Relaxed structures from a DFT study of SiHI2 adsorbed on Si-terminated Mo3Si(110) precovered with 7.4 Br per nm²

They can include metastable forms and reference structures, such as a clean host or a free molecule. Learned potentials proposed many of the starting structures, and made any amorphous part.

A slab (Br10HI2Mo48Si25), relaxed in rev-vdW-DF2 with the first 32 atoms held:
86
Lattice="11.9807 0 0 -3.9936 11.2955 0 0 0 25" pbc="T T F"
Si 5.99 0 6
Si 9.984 1.412 6
Si 1.997 2.824 6
Si 5.99 4.236 6
Si -1.997 5.648 6
Si 1.997 7.06 6
Si 5.99 8.472 6
Si -1.997 9.884 6
Mo 0.499 0.706 6.865
Mo 3.494 0.706 6.865
Mo -0.499 3.53 6.865
Mo 8.486 3.53 6.865
Mo 4.493 6.354 6.865
Mo 7.488 6.354 6.865
Mo 0.499 9.178 6.865
Mo 3.494 9.178 6.865
Mo 7.987 0.706 7.729
Mo 5.99 2.118 7.729
Mo 3.994 3.53 7.729
Mo 1.997 4.942 7.729
Mo 0 6.354 7.729
Mo -1.997 7.766 7.729
Mo 7.987 9.178 7.729
Mo 5.99 10.589 7.729
Mo 1.498 2.118 8.594
Mo 10.483 2.118 8.594
Mo 6.489 4.942 8.594
Mo 9.485 4.942 8.594
Mo 2.496 7.766 8.594
Mo 5.491 7.766 8.594
Mo -1.498 10.589 8.594
Mo 1.498 10.589 8.594
Si 4.003 1.415 9.407
Si 7.975 2.821 9.419
Si -0.005 4.241 9.447
Si 4.002 5.634 9.443
Si 7.988 7.069 9.415
Si -0.019 8.476 9.408
Si 3.994 9.884 9.44
Si 7.987 11.276 9.449
Mo 9.455 0.629 10.315
Mo 5.427 3.443 10.337
Mo 2.527 3.581 10.33
Mo 1.476 6.289 10.317
Mo -1.441 6.434 10.332
Mo 6.551 0.796 10.351
Mo -2.575 9.097 10.364
Mo 6.537 9.251 10.381
Mo 1.997 0.727 11.136
Mo 9.973 3.499 11.115
Mo 7.99 4.941 11.117
Mo 5.999 6.383 11.113
Mo 3.988 7.757 11.139
Mo 2.001 9.153 11.096
Mo 0.016 10.602 11.063
Mo -0.013 2.105 11.157
Mo 0.457 4.827 12.037
Mo -0.302 7.942 12.006
Mo 4.432 10.474 12.048
Mo 4.319 1.89 12.091
Mo 7.611 2.34 12.143
Mo 3.541 5.062 12.059
Mo 8.323 7.524 12.12
Mo 7.634 10.758 12.185
Si 5.993 4.225 12.667
Si -1.986 5.631 12.662
Si -1.946 9.919 12.669
Si 1.978 11.27 12.678
Si 9.94 1.357 12.782
Si 1.967 2.871 12.847
Si 5.922 8.461 12.838
Si 1.997 7.009 12.851
Br 4.693 4.895 14.512
Br -0.673 5.04 14.508
Br -0.655 9.03 14.456
Br 3.275 10.569 14.511
Br 4.452 1.257 14.558
Br 8.496 7.078 14.618
Si 7.96 2.907 14.653
Br 8.177 10.661 14.675
H 8.522 4.289 14.777
Br 1.629 2.711 15.122
Br 2.128 7.196 15.147
Br 5.55 8.3 15.095
I 10.025 1.628 15.536
I 6.7 2.852 16.832

A slab (Br10HI2Mo48Si25), relaxed in rev-vdW-DF2 with the first 32 atoms held:
86
Lattice="11.9807 0 0 -3.9936 11.2955 0 0 0 25" pbc="T T F"
Si 5.99 0 6
Si 9.984 1.412 6
Si 1.997 2.824 6
Si 5.99 4.236 6
Si -1.997 5.648 6
Si 1.997 7.06 6
Si 5.99 8.472 6
Si -1.997 9.884 6
Mo 0.499 0.706 6.865
Mo 3.494 0.706 6.865
Mo -0.499 3.53 6.865
Mo 8.486 3.53 6.865
Mo 4.493 6.354 6.865
Mo 7.488 6.354 6.865
Mo 0.499 9.178 6.865
Mo 3.494 9.178 6.865
Mo 7.987 0.706 7.729
Mo 5.99 2.118 7.729
Mo 3.994 3.53 7.729
Mo 1.997 4.942 7.729
Mo 0 6.354 7.729
Mo -1.997 7.766 7.729
Mo 7.987 9.178 7.729
Mo 5.99 10.589 7.729
Mo 1.498 2.118 8.594
Mo 10.483 2.118 8.594
Mo 6.489 4.942 8.594
Mo 9.485 4.942 8.594
Mo 2.496 7.766 8.594
Mo 5.491 7.766 8.594
Mo -1.498 10.589 8.594
Mo 1.498 10.589 8.594
Si 3.997 1.427 9.439
Si 7.987 2.815 9.447
Si 0.006 4.242 9.441
Si 3.988 5.652 9.417
Si 7.975 7.066 9.437
Si 4.008 9.872 9.425
Si -3.986 11.286 9.426
Si -0.003 8.487 9.452
Mo 9.445 0.621 10.308
Mo 6.533 0.767 10.326
Mo 5.456 3.473 10.327
Mo 2.545 3.612 10.299
Mo 1.415 6.276 10.343
Mo -1.452 6.446 10.305
Mo -2.58 9.082 10.368
Mo 6.589 9.269 10.371
Mo 1.999 0.696 11.102
Mo -0.005 2.117 11.144
Mo 9.994 3.552 11.098
Mo 7.985 4.947 11.146
Mo 5.988 6.34 11.147
Mo 3.974 7.757 11.068
Mo 0.028 10.605 11.109
Mo 1.995 9.188 11.153
Mo 3.627 5.092 12.043
Mo 4.345 10.464 12.024
Mo 4.448 1.99 12.064
Mo 7.54 2.247 12.057
Mo -0.375 7.86 12.129
Mo 0.398 4.783 12.192
Mo 8.305 7.541 12.234
Mo 7.678 10.867 12.23
Si 2.048 2.847 12.644
Si -1.941 5.711 12.641
Si 9.951 1.415 12.665
Si 1.962 7.029 12.714
Si 5.925 8.455 12.654
Si -1.965 9.91 12.662
Si 6.022 0.072 12.863
Si 5.965 4.171 12.857
Br 4.82 9.415 14.498
Br 3.189 2.053 14.574
Br 8.831 2.161 14.579
Br 3.228 6.092 14.554
Br -0.898 9.033 14.557
Br 7.973 7.562 14.743
Br 7.873 11.152 14.753
Br 0.218 4.109 14.929
Br 6.218 4.447 15.133
Br 1.887 11.105 15.162
H -1.988 6.194 15.395
Si -1.023 5.491 16.29
I 0.5 7.043 17.399
I 9.807 4.075 17.902

A slab (Br10HI2Mo48Si25), relaxed in rev-vdW-DF2 with the first 32 atoms held:
86
Lattice="11.9807 0 0 -3.9936 11.2955 0 0 0 25" pbc="T T F"
Si 5.99 0 6
Si 9.984 1.412 6
Si 1.997 2.824 6
Si 5.99 4.236 6
Si -1.997 5.648 6
Si 1.997 7.06 6
Si 5.99 8.472 6
Si -1.997 9.884 6
Mo 0.499 0.706 6.865
Mo 3.494 0.706 6.865
Mo -0.499 3.53 6.865
Mo 8.486 3.53 6.865
Mo 4.493 6.354 6.865
Mo 7.488 6.354 6.865
Mo 0.499 9.178 6.865
Mo 3.494 9.178 6.865
Mo 7.987 0.706 7.729
Mo 5.99 2.118 7.729
Mo 3.994 3.53 7.729
Mo 1.997 4.942 7.729
Mo 0 6.354 7.729
Mo -1.997 7.766 7.729
Mo 7.987 9.178 7.729
Mo 5.99 10.589 7.729
Mo 1.498 2.118 8.594
Mo 10.483 2.118 8.594
Mo 6.489 4.942 8.594
Mo 9.485 4.942 8.594
Mo 2.496 7.766 8.594
Mo 5.491 7.766 8.594
Mo -1.498 10.589 8.594
Mo 1.498 10.589 8.594
Si 11.967 0.024 9.424
Si 4.004 1.415 9.449
Si 8.014 2.816 9.423
Si 0.01 4.251 9.427
Si 3.976 5.645 9.429
Si 0.006 8.459 9.427
Si 4.004 9.9 9.424
Si 7.989 7.072 9.451
Mo 6.558 0.781 10.331
Mo 5.458 3.473 10.323
Mo 2.551 3.584 10.318
Mo -1.463 6.43 10.309
Mo -2.536 9.128 10.326
Mo 6.541 9.266 10.323
Mo 9.424 0.617 10.411
Mo 1.447 6.286 10.385
Mo 1.999 0.71 11.144
Mo 0.028 2.153 11.137
Mo 10.006 3.565 11.137
Mo 7.985 4.943 11.147
Mo 5.992 6.324 11.093
Mo 4.003 7.768 11.096
Mo 1.996 9.182 11.1
Mo -0.028 10.582 11.096
Mo 7.603 2.335 12.038
Mo 3.628 5.032 12.042
Mo -0.453 7.926 12.046
Mo 7.653 10.762 12.035
Mo 4.425 2.048 12.054
Mo 8.436 7.677 12.064
Mo 0.363 4.769 12.162
Mo 4.298 10.303 12.188
Si 5.981 8.432 12.643
Si 1.967 11.265 12.647
Si 10.021 1.454 12.733
Si 2.005 7.086 12.745
Si 2.055 2.87 12.819
Si -1.986 5.739 12.775
Si 5.965 4.215 12.854
Si -2.004 9.862 12.858
Br 3.459 6.147 14.449
Br 11.271 0.262 14.5
Br 8.47 2.237 14.503
Br 0.609 8.075 14.487
Br 5.083 0.877 14.568
Br 7.169 7.89 14.569
Br 4.104 10.023 14.709
Si -0.01 4.478 14.758
Br 2.14 2.419 15.083
H -0.637 3.161 15.077
Br 6.111 4.444 15.158
Br -1.844 10.074 15.158
I 9.666 5.671 15.435
I 0.995 5.187 16.975

A slab (Br10HI2Mo48Si25), relaxed in rev-vdW-DF2 with the first 32 atoms held:
86
Lattice="11.9807 0 0 -3.9936 11.2955 0 0 0 25" pbc="T T F"
Si 5.99 0 6
Si 9.984 1.412 6
Si 1.997 2.824 6
Si 5.99 4.236 6
Si -1.997 5.648 6
Si 1.997 7.06 6
Si 5.99 8.472 6
Si -1.997 9.884 6
Mo 0.499 0.706 6.865
Mo 3.494 0.706 6.865
Mo -0.499 3.53 6.865
Mo 8.486 3.53 6.865
Mo 4.493 6.354 6.865
Mo 7.488 6.354 6.865
Mo 0.499 9.178 6.865
Mo 3.494 9.178 6.865
Mo 7.987 0.706 7.729
Mo 5.99 2.118 7.729
Mo 3.994 3.53 7.729
Mo 1.997 4.942 7.729
Mo 0 6.354 7.729
Mo -1.997 7.766 7.729
Mo 7.987 9.178 7.729
Mo 5.99 10.589 7.729
Mo 1.498 2.118 8.594
Mo 10.483 2.118 8.594
Mo 6.489 4.942 8.594
Mo 9.485 4.942 8.594
Mo 2.496 7.766 8.594
Mo 5.491 7.766 8.594
Mo -1.498 10.589 8.594
Mo 1.498 10.589 8.594
Si 4.006 1.385 9.426
Si 7.972 2.806 9.42
Si -0.004 4.262 9.434
Si 3.992 5.635 9.448
Si 8.01 7.06 9.431
Si -0.011 8.449 9.43
Si 3.97 9.897 9.414
Si 7.978 11.294 9.445
Mo 9.409 0.632 10.327
Mo 5.439 3.442 10.317
Mo 2.534 3.569 10.318
Mo 1.478 6.277 10.345
Mo -2.548 9.122 10.326
Mo 6.531 9.24 10.321
Mo 6.541 0.79 10.414
Mo -1.44 6.431 10.408
Mo 1.989 0.701 11.143
Mo 0.023 2.125 11.094
Mo 9.979 3.517 11.087
Mo 7.972 4.932 11.103
Mo 5.995 6.379 11.096
Mo 4.02 7.778 11.116
Mo 1.977 9.148 11.117
Mo -0.036 10.551 11.135
Mo 4.325 1.95 12.034
Mo 3.553 4.998 12.046
Mo 4.367 10.369 12.03
Mo 0.445 4.764 12.05
Mo 8.362 7.664 12.051
Mo 7.54 10.676 12.05
Mo 7.649 2.398 12.187
Mo -0.339 7.971 12.171
Si 9.987 1.452 12.634
Si 5.977 4.276 12.656
Si 9.921 5.593 12.735
Si 1.936 11.24 12.735
Si 2.113 7.028 12.763
Si 6.018 8.493 12.83
Si -2.082 9.87 12.818
Si 2.003 2.843 12.857
Br 4.659 1.114 14.502
Br -0.758 4.488 14.451
Br 8.565 6.64 14.503
Br 3.403 10.349 14.496
Br 10.772 0.533 14.574
Br 4.763 4.851 14.608
Br 7.809 2.634 14.713
I -0.101 8.071 15.006
Si 2.079 6.782 15.14
Br 5.846 8.268 15.116
Br -2.302 10.341 15.091
Br 1.792 2.585 15.154
H 1.748 5.371 15.481
I 3.022 7.623 17.277

A slab (Br10HI2Mo48Si25), relaxed in rev-vdW-DF2 with the first 32 atoms held:
86
Lattice="11.9807 0 0 -3.9936 11.2955 0 0 0 25" pbc="T T F"
Si 5.99 0 6
Si 9.984 1.412 6
Si 1.997 2.824 6
Si 5.99 4.236 6
Si -1.997 5.648 6
Si 1.997 7.06 6
Si 5.99 8.472 6
Si -1.997 9.884 6
Mo 0.499 0.706 6.865
Mo 3.494 0.706 6.865
Mo -0.499 3.53 6.865
Mo 8.486 3.53 6.865
Mo 4.493 6.354 6.865
Mo 7.488 6.354 6.865
Mo 0.499 9.178 6.865
Mo 3.494 9.178 6.865
Mo 7.987 0.706 7.729
Mo 5.99 2.118 7.729
Mo 3.994 3.53 7.729
Mo 1.997 4.942 7.729
Mo 0 6.354 7.729
Mo -1.997 7.766 7.729
Mo 7.987 9.178 7.729
Mo 5.99 10.589 7.729
Mo 1.498 2.118 8.594
Mo 10.483 2.118 8.594
Mo 6.489 4.942 8.594
Mo 9.485 4.942 8.594
Mo 2.496 7.766 8.594
Mo 5.491 7.766 8.594
Mo -1.498 10.589 8.594
Mo 1.498 10.589 8.594
Si 3.994 1.435 9.409
Si 7.981 2.829 9.448
Si 3.999 5.643 9.407
Si 7.992 7.076 9.418
Si -0.012 8.479 9.44
Si 4.013 9.88 9.446
Si -3.988 11.284 9.412
Si 0.008 4.239 9.464
Mo 9.442 0.661 10.335
Mo 6.539 0.754 10.321
Mo 2.538 3.623 10.312
Mo 1.45 6.298 10.33
Mo -1.439 6.404 10.314
Mo 5.445 3.463 10.366
Mo -2.569 9.08 10.386
Mo 6.566 9.27 10.362
Mo 1.992 0.704 11.077
Mo 8.024 4.965 11.123
Mo 6.002 6.371 11.09
Mo 3.953 7.747 11.094
Mo 1.992 9.178 11.142
Mo 0.029 10.605 11.095
Mo -0.026 2.107 11.154
Mo 9.995 3.529 11.172
Mo 4.377 1.886 12.016
Mo 7.566 2.224 12.039
Mo 3.591 5.17 12.046
Mo -0.401 7.844 12.044
Mo 4.375 10.501 12.045
Mo 7.658 10.85 12.114
Mo 0.482 4.807 12.199
Mo 8.307 7.497 12.171
Si 5.934 8.442 12.646
Si 2.007 2.859 12.663
Si 5.998 4.322 12.708
Si -1.95 9.938 12.677
Si -1.895 5.667 12.79
Si 6.027 0.024 12.851
Si 9.886 1.388 12.865
Si 1.938 7.046 12.857
Br 3.294 1.968 14.477
Br 7.11 3.227 14.491
Br 4.454 5.311 14.504
Br -0.871 8.922 14.489
Br 4.926 9.419 14.495
Br -3.712 10.888 14.597
Si 0.341 4.207 14.702
Br 7.814 7.407 14.667
H -0.049 2.778 14.873
Br 2.072 7.519 15.099
Br 1.904 11.143 15.144
Br 9.721 1.507 15.187
I -1.844 5.34 15.538
I 1.645 4.343 16.848

A slab (Br10Mo48Si24), relaxed in rev-vdW-DF2 with the first 32 atoms held:
82
Lattice="11.9807 0 0 -3.9936 11.2955 0 0 0 25" pbc="T T F"
Si 5.99 0 6
Si 9.984 1.412 6
Si 1.997 2.824 6
Si 5.99 4.236 6
Si -1.997 5.648 6
Si 1.997 7.06 6
Si 5.99 8.472 6
Si -1.997 9.884 6
Mo 0.499 0.706 6.865
Mo 3.494 0.706 6.865
Mo -0.499 3.53 6.865
Mo 8.486 3.53 6.865
Mo 4.493 6.354 6.865
Mo 7.488 6.354 6.865
Mo 0.499 9.178 6.865
Mo 3.494 9.178 6.865
Mo 7.987 0.706 7.729
Mo 5.99 2.118 7.729
Mo 3.994 3.53 7.729
Mo 1.997 4.942 7.729
Mo 0 6.354 7.729
Mo -1.997 7.766 7.729
Mo 7.987 9.178 7.729
Mo 5.99 10.589 7.729
Mo 1.498 2.118 8.594
Mo 10.483 2.118 8.594
Mo 6.489 4.942 8.594
Mo 9.485 4.942 8.594
Mo 2.496 7.766 8.594
Mo 5.491 7.766 8.594
Mo -1.498 10.589 8.594
Mo 1.498 10.589 8.594
Si 3.996 1.42 9.415
Si 7.979 2.83 9.416
Si 0.003 4.247 9.444
Si 3.997 5.639 9.448
Si 7.986 7.068 9.42
Si -0.019 8.478 9.421
Si 3.996 9.869 9.434
Si -3.984 11.274 9.445
Mo 9.481 0.594 10.284
Mo 6.544 0.792 10.325
Mo 5.413 3.45 10.342
Mo 2.528 3.581 10.34
Mo 1.473 6.288 10.326
Mo -1.447 6.441 10.331
Mo -2.586 9.109 10.361
Mo 6.551 9.252 10.397
Mo -0.003 2.102 11.138
Mo 9.978 3.508 11.086
Mo 7.99 4.947 11.125
Mo 5.994 6.386 11.112
Mo 3.985 7.764 11.146
Mo 1.998 9.16 11.106
Mo 0.023 10.61 11.08
Mo 2.002 0.73 11.157
Mo 7.592 2.261 12
Mo 0.442 4.813 12.042
Mo -0.331 7.919 12.015
Mo 4.42 10.484 12.045
Mo 4.354 1.897 12.129
Mo 3.541 5.057 12.072
Mo 8.322 7.537 12.138
Mo 7.63 10.794 12.265
Si 9.904 1.377 12.653
Si 6.014 4.228 12.665
Si -1.994 5.643 12.678
Si -1.966 9.917 12.663
Si 2.001 11.279 12.692
Si 5.916 8.455 12.839
Si 1.966 2.865 12.86
Si 1.967 6.996 12.86
Br -0.826 4.812 14.516
Br 4.751 4.904 14.525
Br -0.752 9.101 14.486
Br 3.314 10.635 14.547
Br 4.606 1.457 14.645
Br 8.482 7.065 14.633
Br 7.789 10.835 14.764
Br 1.577 2.623 15.11
Br 5.495 8.25 15.075
Br 2.048 7.178 15.151
